Simulation summary

With PW91, we obtain for LuTi3N4 in #221 (remark: doubtful: it includes the strain energy of another functional's geometry) a LuN–TiN mixing energy (Fm-3m endmembers as reference) of 125.4 meV per atom.